Sn$_2$CdMgO$_6$ in R3, #146, +3% uniaxial strain parallel to [0001] by PBEsol => mean electron effective mass 0.22 electron masses
CsAu3O2 in P-3m1 by PBE => mean electron effective mass 1.30 electron masses
ordered Ga$_{1.5}$Al$_{0.5}$O$_3$ in Cm, #8 by PBEsol => mean electron effective mass 0.26 electron masses
Ga$_5$InTe$_6$, free-standing 2D crystal, under an in-plane biaxial strain of -1.2% by r²SCAN+D3(BJ) => mean electron effective mass 0.39 electron masses
MoSeTe in P6$_3$mc, #186 by LDA (VWN) => mean electron effective mass 0.53 electron masses
Bi$_2$NbTaO$_{10}$ in Pm, #6, in the TaNbV$_2$O$_{10}$ lattice by PBEsol => mean electron effective mass 0.60 electron masses
Mo$_3$WSeTe$_7$ in P3m1, #156 by rev-vdW-DF2 => mean electron effective mass 0.82 electron masses
AlB$_4$N$_5$ in R3m, #160 by GFN1-xTB (tight binding) => mean electron effective mass 2.55 electron masses
ordered Na$_{0.5}$Li$_{0.5}$S in P3m1, #156, +1.5% (0001) biaxial strain by PBE+D3(BJ) (remark: doubtful: the differences between the cells may be largely numerical noise or rounding) => mean electron effective mass 0.57 electron masses
ordered Ge$_{2.5}$Si$_{0.5}$N$_4$ in R$\bar{3}$m, #166 by PBEsol => mean electron effective mass 0.40 electron masses
GeSi3 in P-4m2 by PBEsol (remark: doubtful: the gap is so narrow that the bands may be inverted) => mean electron effective mass 0.28 electron masses
H4NF in P63mc, +1% biaxial strain in the (0001) plane by LDA => mean electron effective mass 0.62 electron masses
P$_4$S$_5$ in P2$_1$/m, #11 by LAK (remark: doubtful) => mean electron effective mass 0.89 electron masses
InGa3As4 in P-43m by r2SCAN => mean electron effective mass 0.03 electron masses
GeSi$_2$N$_4$ in Cc, #9, +0.5% uniaxial strain parallel to [010] by LDA => mean electron effective mass 0.59 electron masses
GaInO$_3$ in Cm, #8 by PBE => mean electron effective mass 0.20 electron masses
Al$_3$PAs$_2$ in Imm2, #44 by PBE (remark: doubtful) => mean electron effective mass 0.32 electron masses
WS$_2$ in P6$_3$/mmc, #194 by PBE => mean electron effective mass 0.51 electron masses
B$_2$NP in P$\bar{6}$m2, #187 by GLLB-SC => mean electron effective mass 0.11 electron masses
GaInBi$_2$O$_6$ in P$\bar{6}$m2, #187 by rSCAN => mean electron effective mass 0.40 electron masses
Be2YN2Cl in P-6m2, -0.8% biaxial strain in the (0001) plane by PBEsol => mean electron effective mass 0.98 electron masses
GaIn$_2$N$_3$ in Cm, #8, -1% (010) biaxial strain by PBEsol (remark: doubtful: the gap is so narrow that the bands may be inverted) => mean electron effective mass 0.04 electron masses
BaCaZr2O6 in Amm2 by PBEsol => mean electron effective mass 0.74 electron masses
Nb$_2$SnNiO$_8$ in C2/m, #12, -0.5% (001) biaxial strain by PBE+U => mean electron effective mass 1.73 electron masses